PET-OMat-S+D3(BJ) (machine-learned potential) gives Al4SbAs3 (P-43m) a B_0 of 67 GPa.
SevenNet-0 (machine-learned potential) gives Au3CuIn2 (P4mm) a B_0 of 96 GPa.
PET-OMat-S+D3(BJ) (machine-learned potential) predicts that HfZrN2Cl2 (C2/m) has a B_0 of 55 GPa.
r²SCAN predicts that SnGe2N4 (P21/m) has a B_0 of 171 GPa.
PET-OMAD-S+D3(BJ) (machine-learned potential) predicts that Bi2Sb2Te3Se3 (Pm) has a B_0 of 46 GPa.
EAM (force field) gives Fe2Co5 (C2/m) a B_0 of 160 GPa.
GGA-PBEsol predicts that In6P4SbAs (C222) has a B_0 of 59 GPa.
MACE-MPA-0 (machine-learned potential) gives InAlO3 (C2/m) a B_0 of 141 GPa.
PET-OMat-S (machine-learned potential) gives Si3C2Ge (C2221) a B_0 of 145 GPa.
PBE+D3(BJ) predicts that HfZrS3Se (Pm) has a B_0 of 38 GPa.
PET-OMAD-S (machine-learned potential) predicts that InGa2Al2P5 (Imm2) has a B_0 of 77 GPa.
PET-OMat-S (machine-learned potential) gives TiMoNH (R3m) a B_0 of 247 GPa.
DFT-LDA predicts that Nb2VB3 (I4/mmm) has a B_0 of 254 GPa.
r²SCAN gives In3GaP4 (Amm2) a B_0 of 72 GPa.
MACE-MPA-0 (machine-learned potential) gives Ni3CuAl4 (R-3m) a B_0 of 161 GPa.
MACE-MPA-0 (machine-learned potential) predicts that TiNiSi4 (P4/mmm) has a B_0 of 135 GPa.
EAM (force field) predicts that NiPd (P-3m1) has a B_0 of 157 GPa.
DFT-LDA predicts that InP (indium monophosphide) has a B_0 of 71 GPa. Measurements on InP (F-43m) find a bulk modulus of 71 GPa (cubic).
PET-OMAD-S (machine-learned potential) gives NbSiC2 (P63mc) a B_0 of 194 GPa.
PET-MAD-S 1.6 (machine-learned potential) predicts that In3GaAl2P2As4 (P1) has a B_0 of 64 GPa.
SevenNet-l3i5 (machine-learned potential) gives TiTaO4 (P21/c) a B_0 of 190 GPa.
GGA-PBE gives Y2AlIn5 (I4/mmm) a B_0 of 56 GPa.
MACE-MPA-0 (machine-learned potential) gives BaCaAl2Ga6 (C222) a B_0 of 43 GPa.
PET-OMat-S (machine-learned potential) predicts that Ni3PdSiGe3 (Pm) has a B_0 of 135 GPa.